HSE06 on r2SCAN geometries gives an O atom (bonded to 1 In and 2 Ga; 3.98 Å from the defect) at interstitial H (charge +1; as a hydroxyl; nearest metals Ga at 2.4 Å, In at 2.6 Å, In at 2.6 Å, In at 2.9 Å and In at 3.2 Å) in amorphous In-Ga oxide (In:Ga = 1:1) (remark: such values missed their lab check; a learned potential made the glass) a quadrupole coupling C_Q of ¹⁷O of 6.20 MHz.
DFT-r2SCAN predicts that a Ga atom (bonded to 5 O; 3.81 Å from the defect) at an O vacancy holding one H (charge +1; as H on metal; the missing O was bonded to 2 In and 2 Zn; nearest metals In at 2.0 Å, Zn at 2.2 Å, In at 2.2 Å, Zn at 2.3 Å and Ga at 3.4 Å) in a-InGaZnO4 at a low density of 5.24 g/cm³ (remark: not checked against measurements; a learned potential made the glass; without the cell's charged background, about 0.2 eV higher per unit of positive charge; with the core hole its sign may differ) has an initial-state Ga 1s binding-energy shift (relative to its element's mean in the defect-free film) of 0.04 eV and an initial-state Ga 1s binding-energy shift (relative to the same atom without the defect) of 0.16 eV.
r2SCAN ΔSCF on r2SCAN+rVV10 geometries gives an F atom (bonded to Si of the surface) of reacted BF3 (split into BF2 (on O) and F (on Si)) on dried non-crystalline SiO2 with strained, surface-exposed Si and free OH at an areal density of 1.4 nm⁻² (coverage 0.69 per nm²) (remark: not checked against measurements; one small patch, and a learned potential made the glass; the surface is metastable, as it has a lower form; other products may be lower) a core-level F 1s binding-energy shift (relative to F bonded to B in gaseous BF3) of -2.07 eV, an initial-state part of the F 1s shift (relative to F bonded to B in gaseous BF3) of -0.66 eV and a final-state (screening) part of the F 1s shift (relative to F bonded to B in gaseous BF3) of -1.41 eV.
optB88-vdW//rev-vdW-DF2 gives the reaction [CH3][N]1[Si]2[N]([CH3])[C]12[CH3]* → cyclo[C(CH3)N(CH3)SiN(CH3)]* on Ir(111) (remark: not checked against measurements) a reaction energy (each species adsorbed separately) of 0.50 eV.
DFT-r2SCAN predicts that a suspended 1.84 nm diameter [100]-oriented nanowire of ruthenium aluminide [Pm-3m, No. 221] (60 atoms per repeat, as Al30Ru30) (remark: magnetic here, unlike the bulk, perhaps spuriously; functionals differ widely on its moments) has a density of states at the Fermi level of 0.673 states/(eV atom).
RPBE//rev-vdW-DF2 predicts that atomic chlorine adsorbed as a layer on Si-terminated Mo5Si3(110) (1.01 nm² cell) (remark: not checked against measurements; the surface itself rearranges; at best metastable in rev-vdW-DF2) has a mean formation energy per adsorbate (10.9 per nm², against Cl2(g)) of -1.12 eV.
r2SCAN-D4//ωB97X-D3(BJ) predicts that the gas-phase dissociation SnCl2(NMe3) → SnCl2 + NMe3 (remark: not checked against measurements) has a bond dissociation energy at 0 K of 1.15 eV.
RPBE on rescaled r2SCAN geometries gives a neutral vacant N site (Va_N) in zirconium nitride [Fm-3m, No. 225] (removed N referred to the pure element) (remark: not checked against measurements) a formation energy of 2.58 eV.
DFT-r2SCAN gives Mg3Ir [P63/mmc, No. 194] (r2SCAN structure) a mean Fermi velocity of 7.58 ×10⁵ m/s.
PBE0-D3(BJ)//ωB97X-D3(BJ) predicts that the gas-phase dissociation AlBr3(PMe3) → AlBr2(PMe3) + Br (remark: not checked against measurements) has a bond dissociation energy at 0 K of 4.44 eV.
optB88-vdW//rev-vdW-DF2 predicts that SiH2N(C(CH3)(NCH3))(CH3)* + H* formation from SiH3N(C(CH3)(NCH3))(CH3)* on (100)-oriented, nickel-terminated δ-Ni2Si (axes chosen so that b < a < c) (remark: the same calculation in rev-vdW-DF2 missed its lab check; it probably has a faster way to split) has an activation barrier from the adsorbed reactant of 0.02 eV and an energy of the transition state relative to the gas-phase reactant of -2.71 eV.
DFT-r2SCAN gives a Zn atom (neighbours O at 1.97, 1.99, 2.02, 2.13 and 2.25 Å; nearest metal Zn at 2.94 Å; 4.89 Å from the defect) at interstitial H (charge 0; as H on metal; nearest metals Zn at 1.7 Å, Zn at 1.8 Å, Zn at 3.0 Å, Zn at 3.1 Å and Zn at 3.3 Å) in amorphous gallium-zinc oxide (1:5 Ga:Zn) (remark: a learned potential made the glass; this form is never the stable one in HSE06) a net s spin on the atom (in its PAW sphere) of -0.002 electrons, a net p spin on the atom (in its PAW sphere) of -0.001 electrons and a net d spin on the atom (in its PAW sphere) of 0.011 electrons.
harmonic transition-state theory on r2SCAN+rVV10//rev-vdW-DF2 predicts that the reaction MoO2* → MoO* + O* on Mo(111) (remark: the same calculation in rev-vdW-DF2 missed its lab check on barriers) has a log10 of the forward rate constant in s⁻¹ (200 °C) of 0.0, a log10 of the forward rate constant in s⁻¹ (300 °C) of 2.3, a log10 of the forward rate constant in s⁻¹ (400 °C) of 3.9 and a log10 of the backward rate constant in s⁻¹ (300 °C, per site at unit coverages) of 6.6.
DFT-PBEsol gives the band of the Si-H stretch of SiH bonded to three Si (one mode per cell) at the reacting site before the step Si-H* + Si(nPr)(OMe)3 → Si-Si(nPr)(OMe)2* + MeOH on Si(100)-(2×1), with one H on each dimer atom (1.2 nm² cell) (remark: not checked against measurements) an infrared intensity (per cell, field normal to the surface) of 13 km/mol.
DFT-r2SCAN predicts that a Ga atom (bonded to 4 O; 3.90 Å from the defect) at an O vacancy (charge +2; the missing O was bonded to 3 In and 1 Zn; nearest metals In at 2.1 Å, In at 2.4 Å, Zn at 2.5 Å, In at 2.8 Å and Zn at 3.1 Å) in amorphous In-Ga-Zn oxide (In:Ga:Zn = 2:1:1) (remark: such values missed their lab check; a learned potential made the glass; includes a lasting rearrangement of the glass) has a quadrupole coupling C_Q of ⁷¹Ga of 14.9 MHz and a field-gradient asymmetry η of 0.34.
CCSD(T)//PBE0-D3(BJ) gives the gas-phase reaction P(NEt2)3 + H2O → P(NEt2)2(OH) + HNEt2 (remark: not checked against measurements) a reaction enthalpy at 298 K of -20.5 kJ/mol.